cubic Y2O3 (space group Ia-3), vacancy of Y next to interstitial H, charge -1, spin 1/2, on the Y site with 6 O at a mean 2.28 Å, about C1 symmetry, nucleus: Y with 6 O at 2.19 to 2.31 Å, 2.29 Å from the atom with the most spin
functional: DFT-HSE06
remark: this charge is never the stable one; the isotropic part lacks core polarization
smallest-magnitude principal value of the ⁸⁹Y hyperfine tensor: 7.33 MHz
⁸⁹Y HFC principal value (middle in magnitude): 7.54 MHz
⁸⁹Y hyperfine A-tensor eigenvalue of largest magnitude: 7.99 MHz